DFT results

Q: What does optB88-vdW//rev-vdW-DF2 give for FeB-type titanium monoboride (remark: not checked against measurements)?
A: The G_f at 200 °C (harmonic phonon calculation) is -0.817 eV per atom, the G_f at 300 °C (harmonic phonon calculation) is -0.813 eV per atom and the G_f at 400 °C (harmonic phonon calculation) is -0.810 eV per atom.

Q: What does optB88-vdW//rev-vdW-DF2 give for rhombohedral molybdenum(III) fluoride (MoF3) (R-3c) (remark: not checked against measurements; has imaginary modes; open d shells are described poorly without a U)?
A: The Gibbs formation energy at 200 °C under 1 bar F2, from solid Mo, harmonic phonons is -2.102 eV per atom, the Gibbs formation energy at 300 °C under 1 bar F2, from solid Mo, harmonic phonons is -2.045 eV per atom and the Gibbs formation energy at 400 °C under 1 bar F2, from solid Mo, harmonic phonons is -1.988 eV per atom.

Q: What does optB88-vdW//rev-vdW-DF2 give for orthorhombic tricobalt carbide (Co3C) (Pnma) (remark: not checked against measurements)?
A: The G_f at 200 °C (harmonic phonon calculation) is 0.108 eV per atom, the G_f at 300 °C (harmonic phonon calculation) is 0.105 eV per atom and the G_f at 400 °C (harmonic phonon calculation) is 0.102 eV per atom.

Q: What does rev-vdW-DF2 give for hexagonal Sc5Si3 (P63/mcm) (remark: not checked against measurements)?
A: The G_f at 200 °C (harmonic phonon calculation) is -0.781 eV per atom, the G_f at 300 °C (harmonic phonon calculation) is -0.780 eV per atom and the G_f at 400 °C (harmonic phonon calculation) is -0.778 eV per atom.

Q: What does r2SCAN+rVV10//rev-vdW-DF2 give for monoclinic Zr7P4 (C2/m) (remark: not checked against measurements)?
A: The harmonic Gibbs free energy of formation at 200 °C from solid Zr and black phosphorus is -1.290 eV per atom, the harmonic Gibbs free energy of formation at 300 °C from solid Zr and black phosphorus is -1.284 eV per atom and the harmonic Gibbs free energy of formation at 400 °C from solid Zr and black phosphorus is -1.278 eV per atom.

Q: What does optB88-vdW//rev-vdW-DF2 give for Pt3I8 (P41212) (remark: not checked against measurements)?
A: The Gibbs formation energy at 200 °C under 1 bar I2, from solid Pt, harmonic phonons is -0.178 eV per atom, the Gibbs formation energy at 300 °C under 1 bar I2, from solid Pt, harmonic phonons is -0.121 eV per atom and the Gibbs formation energy at 400 °C under 1 bar I2, from solid Pt, harmonic phonons is -0.065 eV per atom.

Task: estimate the rev-vdW-DF2 result for monoclinic hexavanadium tridecaoxide (V6O13) (C2/m) (remark: not checked against measurements; its phonons are doubtful; open d shells are described poorly without a U).
Answer: Gibbs formation energy at 200 °C under 1 bar O2, from solid V, harmonic phonons -2.172 eV per atom, Gibbs formation energy at 300 °C under 1 bar O2, from solid V, harmonic phonons -2.109 eV per atom and Gibbs formation energy at 400 °C under 1 bar O2, from solid V, harmonic phonons -2.047 eV per atom

Task: estimate the RPBE//rev-vdW-DF2 result for pyrite-type nickel diphosphide (remark: not checked against measurements).
Answer: harmonic Gibbs free energy of formation at 200 °C from solid Ni and black phosphorus -0.345 eV per atom, harmonic Gibbs free energy of formation at 300 °C from solid Ni and black phosphorus -0.339 eV per atom and harmonic Gibbs free energy of formation at 400 °C from solid Ni and black phosphorus -0.334 eV per atom

Task: estimate the rev-vdW-DF2 result for Ta2Si (I4/mcm) (remark: not checked against measurements).
Answer: G_f at 200 °C (harmonic phonon calculation) -0.498 eV per atom, G_f at 300 °C (harmonic phonon calculation) -0.494 eV per atom and G_f at 400 °C (harmonic phonon calculation) -0.489 eV per atom

Task: estimate the optB88-vdW//rev-vdW-DF2 result for B2 NiAl (Pm-3m) (remark: not checked against measurements).
Answer: G_f at 200 °C (harmonic phonon calculation) -0.650 eV per atom, G_f at 300 °C (harmonic phonon calculation) -0.648 eV per atom and G_f at 400 °C (harmonic phonon calculation) -0.647 eV per atom

Task: estimate the optB88-vdW//rev-vdW-DF2 result for rutile vanadium(IV) oxide (P42/mnm) (remark: not checked against measurements; has imaginary modes; open d shells are described poorly without a U).
Answer: Gibbs formation energy at 200 °C under 1 bar O2, from solid V, harmonic phonons -2.326 eV per atom, Gibbs formation energy at 300 °C under 1 bar O2, from solid V, harmonic phonons -2.269 eV per atom and Gibbs formation energy at 400 °C under 1 bar O2, from solid V, harmonic phonons -2.212 eV per atom

Task: estimate the r2SCAN+rVV10//rev-vdW-DF2 result for Ta3P (P42/nbc) (remark: not checked against measurements).
Answer: harmonic Gibbs free energy of formation at 200 °C from solid Ta and black phosphorus -0.659 eV per atom, harmonic Gibbs free energy of formation at 300 °C from solid Ta and black phosphorus -0.654 eV per atom and harmonic Gibbs free energy of formation at 400 °C from solid Ta and black phosphorus -0.650 eV per atom

Q: What does RPBE//rev-vdW-DF2 give for Co3B (Pnma) (remark: not checked against measurements)?
A: The G_f at 200 °C (harmonic phonon calculation) is -0.179 eV per atom, the G_f at 300 °C (harmonic phonon calculation) is -0.181 eV per atom and the G_f at 400 °C (harmonic phonon calculation) is -0.182 eV per atom.

Task: estimate the r2SCAN+rVV10//rev-vdW-DF2 result for monoclinic niobium(V) chloride (NbCl5) (C2/m) (remark: not checked against measurements; has imaginary modes).
Answer: Gibbs formation energy at 200 °C under 1 bar Cl2, from solid Nb, harmonic phonons -1.253 eV per atom, Gibbs formation energy at 300 °C under 1 bar Cl2, from solid Nb, harmonic phonons -1.191 eV per atom and Gibbs formation energy at 400 °C under 1 bar Cl2, from solid Nb, harmonic phonons -1.129 eV per atom

Task: estimate the optB88-vdW//rev-vdW-DF2 result for Nb4N5 (I4/m) (remark: not checked against measurements).
Answer: Gibbs formation energy at 200 °C under 1 bar N2, from solid Nb, harmonic phonons -0.983 eV per atom, Gibbs formation energy at 300 °C under 1 bar N2, from solid Nb, harmonic phonons -0.931 eV per atom and Gibbs formation energy at 400 °C under 1 bar N2, from solid Nb, harmonic phonons -0.880 eV per atom

Q: What does optB88-vdW//rev-vdW-DF2 give for V3Al (Pm-3n) (remark: not checked against measurements; has imaginary modes)?
A: The G_f at 200 °C (harmonic phonon calculation) is -0.135 eV per atom, the G_f at 300 °C (harmonic phonon calculation) is -0.137 eV per atom and the G_f at 400 °C (harmonic phonon calculation) is -0.139 eV per atom.

Q: What does optB88-vdW//rev-vdW-DF2 give for C14 zirconium dialuminide (P63/mmc) (remark: not checked against measurements)?
A: The G_f at 200 °C (harmonic phonon calculation) is -0.502 eV per atom, the G_f at 300 °C (harmonic phonon calculation) is -0.495 eV per atom and the G_f at 400 °C (harmonic phonon calculation) is -0.488 eV per atom.

Task: estimate the rev-vdW-DF2 result for Pt2Si3 (P63/mmc) (remark: not checked against measurements; has imaginary modes).
Answer: G_f at 200 °C (harmonic phonon calculation) -0.500 eV per atom, G_f at 300 °C (harmonic phonon calculation) -0.504 eV per atom and G_f at 400 °C (harmonic phonon calculation) -0.508 eV per atom

Q: What does optB88-vdW//rev-vdW-DF2 give for C36 NbZn2 (P63/mmc) (remark: not checked against measurements)?
A: The G_f at 200 °C (harmonic phonon calculation) is -0.100 eV per atom, the G_f at 300 °C (harmonic phonon calculation) is -0.091 eV per atom and the G_f at 400 °C (harmonic phonon calculation) is -0.082 eV per atom.

Task: estimate the rev-vdW-DF2 result for Cu3P (P63cm) (remark: not checked against measurements).
Answer: harmonic Gibbs free energy of formation at 200 °C from solid Cu and black phosphorus -0.053 eV per atom, harmonic Gibbs free energy of formation at 300 °C from solid Cu and black phosphorus -0.061 eV per atom and harmonic Gibbs free energy of formation at 400 °C from solid Cu and black phosphorus -0.069 eV per atom

Q: What does optB88-vdW//rev-vdW-DF2 give for Zr3O (R-3c) (remark: not checked against measurements)?
A: The Gibbs formation energy at 200 °C under 1 bar O2, from solid Zr, harmonic phonons is -1.376 eV per atom, the Gibbs formation energy at 300 °C under 1 bar O2, from solid Zr, harmonic phonons is -1.348 eV per atom and the Gibbs formation energy at 400 °C under 1 bar O2, from solid Zr, harmonic phonons is -1.321 eV per atom.

Q: What does optB88-vdW//rev-vdW-DF2 give for β-titanous chloride (remark: not checked against measurements; has imaginary modes; open d shells are described poorly without a U)?
A: The Gibbs formation energy at 200 °C under 1 bar Cl2, from solid Ti, harmonic phonons is -1.582 eV per atom, the Gibbs formation energy at 300 °C under 1 bar Cl2, from solid Ti, harmonic phonons is -1.525 eV per atom and the Gibbs formation energy at 400 °C under 1 bar Cl2, from solid Ti, harmonic phonons is -1.469 eV per atom.

Q: What does rev-vdW-DF2 give for MoBr3 (P63/mcm) (remark: not checked against measurements; has imaginary modes; open d shells are described poorly without a U)?
A: The Gibbs formation energy at 200 °C under 1 bar Br2, from solid Mo, harmonic phonons is -0.478 eV per atom, the Gibbs formation energy at 300 °C under 1 bar Br2, from solid Mo, harmonic phonons is -0.421 eV per atom and the Gibbs formation energy at 400 °C under 1 bar Br2, from solid Mo, harmonic phonons is -0.365 eV per atom.

Task: estimate the rev-vdW-DF2 result for tetragonal dimolybdenum boride (remark: not checked against measurements).
Answer: G_f at 200 °C (harmonic phonon calculation) -0.338 eV per atom, G_f at 300 °C (harmonic phonon calculation) -0.340 eV per atom and G_f at 400 °C (harmonic phonon calculation) -0.342 eV per atom

Q: What does r2SCAN+rVV10//rev-vdW-DF2 give for orthorhombic Pd5Al (Pnma) (remark: not checked against measurements; counts from a falsely ferromagnetic state of an element)?
A: The G_f at 200 °C (harmonic phonon calculation) is -0.455 eV per atom, the G_f at 300 °C (harmonic phonon calculation) is -0.455 eV per atom and the G_f at 400 °C (harmonic phonon calculation) is -0.455 eV per atom.

Q: What does rev-vdW-DF2 give for hexagonal Sc2Al (P63/mmc) (remark: not checked against measurements)?
A: The G_f at 200 °C (harmonic phonon calculation) is -0.362 eV per atom, the G_f at 300 °C (harmonic phonon calculation) is -0.360 eV per atom and the G_f at 400 °C (harmonic phonon calculation) is -0.359 eV per atom.

Q: What does rev-vdW-DF2 give for MoBr4 (C2/m) (remark: not checked against measurements; open d shells are described poorly without a U)?
A: The Gibbs formation energy at 200 °C under 1 bar Br2, from solid Mo, harmonic phonons is -0.448 eV per atom, the Gibbs formation energy at 300 °C under 1 bar Br2, from solid Mo, harmonic phonons is -0.384 eV per atom and the Gibbs formation energy at 400 °C under 1 bar Br2, from solid Mo, harmonic phonons is -0.321 eV per atom.

Task: estimate the rev-vdW-DF2 result for tetragonal V8N (P42/mnm) (remark: not checked against measurements).
Answer: Gibbs formation energy at 200 °C under 1 bar N2, from solid V, harmonic phonons -0.287 eV per atom, Gibbs formation energy at 300 °C under 1 bar N2, from solid V, harmonic phonons -0.271 eV per atom and Gibbs formation energy at 400 °C under 1 bar N2, from solid V, harmonic phonons -0.255 eV per atom

Task: estimate the r2SCAN+rVV10//rev-vdW-DF2 result for hexagonal Ti2P (P-62m) (remark: not checked against measurements).
Answer: harmonic Gibbs free energy of formation at 200 °C from solid Ti and black phosphorus -1.165 eV per atom, harmonic Gibbs free energy of formation at 300 °C from solid Ti and black phosphorus -1.160 eV per atom and harmonic Gibbs free energy of formation at 400 °C from solid Ti and black phosphorus -1.155 eV per atom

Task: estimate the r2SCAN+rVV10//rev-vdW-DF2 result for monoclinic VO3 (C2/m) (remark: not checked against measurements; has imaginary modes; open d shells are described poorly without a U).
Answer: Gibbs formation energy at 200 °C under 1 bar O2, from solid V, harmonic phonons -1.834 eV per atom, Gibbs formation energy at 300 °C under 1 bar O2, from solid V, harmonic phonons -1.772 eV per atom and Gibbs formation energy at 400 °C under 1 bar O2, from solid V, harmonic phonons -1.710 eV per atom

Task: estimate the r2SCAN+rVV10//rev-vdW-DF2 result for rutile palladium(IV) oxide (remark: not checked against measurements; counts from a falsely ferromagnetic state of an element; has imaginary modes; open d shells are described poorly without a U).
Answer: Gibbs formation energy at 200 °C under 1 bar O2, from solid Pd, harmonic phonons -0.175 eV per atom, Gibbs formation energy at 300 °C under 1 bar O2, from solid Pd, harmonic phonons -0.119 eV per atom and Gibbs formation energy at 400 °C under 1 bar O2, from solid Pd, harmonic phonons -0.065 eV per atom

Q: What does r2SCAN+rVV10//rev-vdW-DF2 give for fluorite-type cobalt disilicide (Fm-3m) (remark: not checked against measurements)?
A: The G_f at 200 °C (harmonic phonon calculation) is -0.420 eV per atom, the G_f at 300 °C (harmonic phonon calculation) is -0.419 eV per atom and the G_f at 400 °C (harmonic phonon calculation) is -0.418 eV per atom.